Simulation summary

HSEsol predicts that the (010) surface of TiSi3C4 (space group Cm) (7.8 Å film) has a computed energy gap of 1.82 eV.